First-principles data

Within DFT-PBEsol, orthorhombic Sc3AsSeS in Imm2 is found to have a B_0 of 96 GPa.
tetragonal CuAlTeS in P-4 was studied in DFT-r2SCAN (remark: doubtful), where its directional harmonic mean hole mass ⟨1/m_h*⟩⁻¹ equals 0.441 m_0.